Task: estimate the hybrid DFT (HSE06) result for LaPd2Sb2Zr in P-3m1.
Answer: energy of formation -1.16 eV/atom

Q: What does DFT (PBEsol) give for PdPtSc2 in P4/mmm (remark: without LO-TO splitting)?
A: The top optical phonon is 303 cm-1.

Task: estimate the HISS result for MgLu2SiO6 in R-3.
Answer: calculated band gap 7.99 eV

Task: estimate the PET-OMat-S (machine-learned potential) result for OTi6 in P-31m (uniaxial strain ε = +3.6% along [0001]).
Answer: energy relative to the unstrained cell 11.06 meV/atom and uniaxial stress, positive in tension 6.442 GPa

Task: estimate the DFT (PBEsol) result for RbBe4As3 in P4/mmm.
Answer: lowest optical phonon at the zone centre (negative if imaginary) 64.98 cm⁻¹

Q: What does optB86b-vdW give for Ta2TiW3 in P4/mmm?
A: The volume is 16.5 Å³/atom.

Task: estimate the TPSS result for CoMo4Nb in Cmm2.
Answer: density of states within about 0.2 eV of the Fermi level 0.769 states/eV per atom

Task: estimate the DFT (r2SCAN) result for Al7As3P2Sb2 in R3m (biaxially strained by +3% in the (10-10) plane).
Answer: lattice constant c 72.14 Å, density 3.418 g/cm³, mean distance to the nearest neighbour 2.488 Å, shortest distance from P to its first shell of neighbours 2.421 Å, longest distance from P to its first shell of neighbours 2.499 Å and strain normal to the (10-10) plane -1.744 %

Q: What does HSE06+BSE give for InO8Sc3Sr2 in Cm?
A: The binding energy of the lowest direct exciton is 0.558 eV and the refractive index at 589 nm with excitons is 2.120.

Q: What does rVV10 give for GaPSe4 in P-42c (at a pressure of 1 GPa)?
A: The volume is 27.1 Å³/atom.

Q: What does DFT (r2SCAN) give for Ga2SbSe4 in I4/m?
A: The lowest optical phonon at the zone centre (negative if imaginary) is -55.46 cm⁻¹.

Q: What does hybrid DFT (HSE06) give for RbKCdTe2 in I-4m2?
A: The calculated smallest direct gap is 1.334 eV.